Calculated properties

Formula, System, Functional, Longest intra-adsorbate C-C bond length [Å]
Co(Me-amd)2 adsorbed on Si-terminated CoSi2(111) precovered with 6.1 Co per nm², "1.49 nm² cell, Me-amd: N,N'-dimethylacetamidinate", rev-vdW-DF2, 1.50